First-principles data

transition-state theory on HSE06-D3(BJ)//r2SCAN+rVV10 predicts that the reaction O-H* + Ru(EtCp)2 → O-Ru(EtCp)* + EtCpH (Ru(EtCp)2 = bis(ethylcyclopentadienyl)ruthenium) at a full inhibitor layer of butyltrihydroxysilane (bound by Si(nBu)(OH)3 + H* → SiC4H11O2* + H2O; 2.8 per nm²), less one molecule per cell, on amorphous SiO₂ surface with an OH density of 4.1 nm⁻² (10 Pa gas pressure, 1.45 nm² cell) (remark: not checked against measurements; one patch of a glass that a learned potential made; the separated products may be too high; the slab has a lower form; with estimated vibrations) has a Arrhenius activation energy of desorption of the gaseous product (250 °C) of 0.79 eV and a log10 of the rate constant of desorption of the gaseous product in s⁻¹ (250 °C) of 10.1.